DFT results

Crystal & Symmetry & System & Theory & 100 × F$_{cubic}$/F$_{harmonic}$ at classical thermal displacements & 4ph percentage of the scattering rate of heat-carrying modes & Coherence contribution to lattice thermal conductivity in percent \\
\hline
La$_2$NiPtO$_6$ & P2$_1$/c & T/K = 600 & r2SCAN+U & 24 & 11 & 20 \\